| Compound | Space group | Case | Theory | Remark | Result |
|---|---|---|---|---|---|
| Ta at the coincidence-site interface formed by Cu(111) and 3C-SiC(-1-1-1) with C termination | - | 1 solute per 0.72 nm², 13:9 surface unit cell match, twist angle 13.9°, SiC strain -1.4% and -1.4% | r2SCAN meta-GGA | this method missed its lab check; an idealized interface, with no sites tried inside the SiC | solute-induced change in the work of separation per solute atom in the Rice-Wang model, solute on the Cu side after fracture (negative = embrittling) 1.38 eV; change in ideal work of separation per area, solute remaining on the Cu surface 0.31 J m-2 |
| the reaction Mo(PhEt)2* → Mo(cyclo[C(CHCH3)CHCHCHCHCH])(PhEt)* + H* on Mo(321) precovered with 7.8 H per nm² | - | 1.67 nm² cell, PhEt: ethylbenzene | rev-vdW-DF2 | this method missed its lab check on clean surfaces' barriers; it binds differently on the clean surface | change in apparent activation energy relative to the clean surface, both measured from the gas phase 0.90 eV |
| Si | - | Bi–vacancy pair (E center) (Bi_Si–Vac_Si), lowest formation energy configuration for each q | r2SCAN meta-GGA | the spin is unsure | charge-state +1 relaxation volume, Fermi level pinned to the valence band edge 1.7 Å³; relaxation volume in charge state +1 with the Fermi level at the conduction band minimum -1.1 Å³; minimum dE_f/dε over defect orientations for biaxial tensile strain in the (001) plane, q = +1, E_F at the VBM -15 meV/%; largest (most positive) strain derivative of the formation energy among defect orientations, (001) biaxial tension, charge state +1, Fermi level at the valence band maximum -9 meV/%; strain derivative of the defect formation energy for uniaxial stress along [110] (tensile strain positive), charge state +1, E_F at the VBM, minimum over defect orientations -63 meV/%; max. dE_f/dε over orientations (uniaxial stress ∥ [110], tensile ε > 0, q = +1, E_F = E_VBM) 54 meV/% |
| amorphous In-Ga-Zn oxide (In:Ga:Zn = 2:1:3) | - | O atom (neighbours Zn at 1.90 Å (which has 2 O), Zn at 1.96 Å (4 O), Zn at 2.03 Å (5 O), Zn at 2.08 Å (4 O); 2.83 Å from the defect) at an O vacancy (charge 0; the missing O was bonded to 1 In and 2 Zn; nearest metals Zn at 1.2 Å, In at 1.8 Å, Zn at 2.5 Å, Zn at 3.3 Å and Zn at 3.3 Å) | HSE06 ΔSCF on r²SCAN geometries | not checked against measurements; a learned potential made the glass | O 1s chemical shift in binding energy, referenced to the average of all O sites in the defect-free film 0.17 eV |
| As vacancy with added H near the interface of Al2O3 on cation-terminated In0.5Ga0.5As(001) | - | 2.0 Å into In0.5Ga0.5As from interface 1 (cation-terminated top (001) face of In0.5Ga0.5As, in contact with Al2O3) | HSE06 hybrid DFT | one site in one model; the passivant doesn't stay bonded at the defect | spin-only total magnetic moment of the supercell, charge state -2 0.00 μ_B; shortest interatomic distance from the H atom to a bonded neighbour, O, charge state -2 0.974 Å; IAO charge of the H atom, charge state -2 0.37 e |
| hydroxylated m-HfO2(-111) with terminal and bridging OH coverages of 2.3 and 2.3 nm⁻² | - | C atom (in C6H14O3V; bonded to 3 H and C; one of 4 alike) of the adsorbed product of the step O-H* + VO(OiPr)3 → O-VO(OiPr)2* + iPrOH, adsorbed at a surface density of 0.76 × 10¹⁴ per cm² | HSE06 ΔSCF on r²SCAN+rVV10 geometries | its lab check passed, but had no case like this; the product may have lower forms | binding energy E_b of the carbon 1s level with respect to the vacuum level of the surface without adsorbates (calibrated to one measured line) 289.66 eV |
| cristobalite-like GeSe2 | No. 122 | Sr replacing Ge | HSE06 hybrid DFT | the host's gap may be too narrow | E(2+/0) - E_VBM 0.49 eV; E_CBM - E(2+/0) 1.96 eV; E(0/2-) - E_VBM 1.42 eV; E_CBM - E(0/2-) 1.02 eV |
| Ni diffusion along the symmetric tilt grain boundary of hcp Ru with boundary plane (10-12) and tilt axis [1-210] | - | - | RPBE | the same calculation in r2SCAN missed its lab check | energy of substitutional Ni relative to the lowest-energy Ni configuration there 0.00 eV; energy of substitutional Ni paired with an Ru-site vacancy, relative to the lowest-energy Ni state there 1.34 eV; energy penalty for Ni as an interstitial or interstitialcy relative to its most stable state there 3.03 eV |
| α-quartz SiO2 | P3221 | N on O's site next to Zr on Si's site, charge +2, spin 1/2, about C1 symmetry, nucleus: Si with 4 O at 1.58 to 1.74 Å, 2.74 Å from the atom with the most spin | r²SCAN on HSE06 geometries | - | spin density integrated over the atom's Voronoi cell 0.003 electrons |
| amorphous In2O3 | - | In atom (bonded to 5 O; 3.16 Å from the defect) at interstitial H (charge +1; as a hydroxyl; nearest metals In at 2.6 Å, In at 2.7 Å, In at 2.7 Å, In at 2.9 Å and In at 2.9 Å) | r2SCAN meta-GGA | such values missed their lab check, which had only other elements; a learned potential made the glass | C_Q (e²qQ/h) of ¹¹⁵In 273 MHz; quadrupolar asymmetry parameter η_Q 0.60 |
| epitaxial Al0.25Ga0.75N on GaN(0001) with no misfit strain relaxation | - | Ga atom (bonded to 1 H at 1.82 Å and 4 N at 1.97 to 2.03 Å; bonded to the added H; 1.6 Å into the GaN from the interface at the N face (000-1) of GaN) at interstitial H (charge -1; 2.3 Å into the GaN from the interface at the N face (000-1) of GaN) in a stack | HSE06 hybrid DFT | one small model of the interface; the alloy is an ordered stand-in | ground-state intrinsic atomic orbital charge q_IAO of Ga 0.83 e |
| F elimination from adsorbed AlCl3F to adsorbed AlCl3 on Al-terminated Al3Ta(110) already carrying 8.6 F/nm² | - | supercell area of 1.4 nm² | r²SCAN+rVV10//rev-vdW-DF2 | the same calculation in rev-vdW-DF2 missed its lab check on clean surfaces' barriers; the surface itself rearranges; an adsorbed state may be short-lived; only an estimate, as no saddle converged | transition-state energy relative to the adsorbed reactant 1.99 eV |
| GaN | - | Be-F pair (Be_Ga–F_i), charge -1, Cs symmetry, local vibrational mode: the highest of 7, shared by the defect's Be and F | r2SCAN meta-GGA | - | harmonic vibrational frequency 813 cm⁻¹; mode wavenumber in the harmonic approximation (one N 2.07 Å from the defect's F labelled as ¹⁵N rather than ¹⁴N) 812 cm⁻¹ |
| HfZrO4 | Pc | W on Hf's site next to interstitial O, polar orthorhombic phase, Hf and Zr in alternate (001) planes, charge +1, spin 1/2, about C1 symmetry, nucleus: O with 2 Zr at 2.02 to 2.16 Å and 1 Hf at 2.09 Å, 2.48 Å from the atom with the most spin | HSE06 hybrid DFT | this charge is never the stable one | ¹⁷O A_iso -4.85 MHz; anisotropic ¹⁷O hyperfine coupling constant b (A∥ = a + 2b) -4.27 MHz; quadrupolar coupling constant χ of oxygen-17 2.21 MHz; electric field gradient asymmetry parameter 0.43; spin density integrated over the atom's Voronoi cell 0.022 electrons; s-orbital spin population in the atom's PAW sphere 0.001 electrons |
| Zn_6 cluster on uncovered β-Si3N4(0001) | - | minimum-energy configuration found, non-reacted with the surface | r²SCAN+rVV10 | this method missed its lab check; the surface is metastable, as it has a lower form; the flat form isn't level | ΔE per atom relative to bulk metal -0.34 eV; per-atom atomization energy of the supported cluster, to free atoms and the bare surface 2.03 eV; splitting energy into 4-atom + 2-atom adsorbed clusters 0.29 eV; splitting energy into 3-atom + 3-atom adsorbed clusters -1.82 eV |
| amorphous In-Ga-Zn oxide (In:Ga:Zn = 4:1:1) | - | metal with a share of the trapped electrons at an O vacancy (charge 0) | LAK ΔSCF on r²SCAN geometries | not checked against measurements; a learned potential made the glass; some sites may ionize in a larger cell; some sites aren't minima in HSE06; some sites include a lasting rearrangement of the glass | ΔE_B(In 3d) relative to the In average in the defect-free film (mean of the 7 sites coordinated to 5 O) -0.22 eV |
| Cu | No. 225 | pair of substitutional cobalt (replacing copper) and interstitial oxygen atoms, 108-atom host supercell | PBEsol on rescaled r²SCAN geometries | not checked against measurements | binding energy of the lowest-energy configuration found (positive = attractive) 0.277 eV |
| HI adsorbed on Ir(111) precovered with 1.9 (Cp) per nm² | - | 1.61 nm² cell | rev-vdW-DF2 | this method missed its lab check on clean surfaces; the layer rearranges into a lower form than its reference | adsorption energy, with more negative values meaning stronger binding -0.48 eV |
| Ge | - | P-P pair (P_Ge–P_Ge), at the measured lattice, charge 0, D3d symmetry, atom: one of the defect's two P, with 3 Ge and 1 P as neighbours | r2SCAN meta-GGA | a nearby empty level may soften the modes too much; the cell may be too small; may depend on the cell's size and k-points | Einstein frequency along the stiffest axis (all other atoms fixed) 317 cm⁻¹; second-highest vibrational wavenumber from the single-atom partial Hessian (all other atoms frozen) 317 cm⁻¹; Einstein wavenumber along the softest principal axis (all other atoms fixed) 156 cm⁻¹ |
| amorphous indium gallium zinc oxide with an atomic ratio of In:Ga:Zn = 5:1:3 | - | Ga atom (bonded to 4 O at 1.81 to 1.89 Å) (the higher in coupling of 2 such), defect-free quenched configuration #5 | r2SCAN meta-GGA | such values missed their lab check; a learned potential made the glass | gallium-71 quadrupolar coupling C_Q -9.8 MHz; quadrupolar asymmetry parameter η_Q 0.26 |
| H-decorated O vacancy close to the interface of Si4O5N2 on Si(001) | - | depth in Si = 0.6 Å, relative to interface 2 | r2SCAN meta-GGA | one site in one model; shallow levels aren't counted; a nearby site is lower; a lower state of another sort isn't counted | stable charge state at the Si VBM 1 e; stable charge state with the Fermi level at the conduction band minimum of Si 0.00 e |
| the aqueous cleavage of the Si-O bond of Si(OH)2F-OSiH3 (a cluster model of SiO2) by water | - | 6 further explicit waters, in pure water, associative path | ωB97M-V/SMD//B3LYP-D4 | this method missed its lab check | ΔE_elec of the reactant complex vs. separated reactants -54.1 kJ/mol; TS1 electronic energy relative to the free reactants (Si-O bond forms) -30.8 kJ/mol; electronic energy of intermediate 1 (adduct) referenced to the infinitely separated reactants -38.4 kJ/mol; electronic energy ΔE of the second TS (transfer of H) measured from the separated reactants -22.6 kJ/mol; electronic energy of the second intermediate (adduct) relative to the isolated reactants -32.3 kJ/mol; E_elec(TS3, H transfer) − ΣE_elec(isolated reactants) -17.4 kJ/mol |
| cleavage of MoO2Cl2* into MoOCl2* + O* on a tetragonal MoSi2(112) slab terminated by Si and pre-covered by 6.5 CH3 per nm² | - | supercell area of 1.24 nm² | RPBE//rev-vdW-DF2 | the surface itself rearranges; the layer rearranges into a higher form than its reference, and a lower one may exist; it may split as it lands; the layer has a lower arrangement that the search missed; may include a further rebuilding of the surface | transition-state energy relative to the adsorbed reactant 0.56 eV |
| AlP (F-43m) with C on 3.12% of the P sites (7.6×10²⁰ cm⁻³) | - | periodic array of neutral dopants, at the undoped r2SCAN lattice, no spin-orbit coupling | r2SCAN meta-GGA | the same calculation in HSE06 missed its lab check | calculated shift in bandgap energy from the undoped to the doped crystal (host-like band edges) -0.011 eV |